| Formula | Functional | Remark | Separation ΔE between the top valence band and the next lower band at the hole band edge [eV] | Smallest separation ΔE_min to the next band for near-edge hole states [eV] |
|---|---|---|---|---|
| romarchite (tin monoxide) | a calculation of effective masses (r2SCAN on HSE06's structure, without spin-orbit coupling) | or more | 3.00 | 3.00 |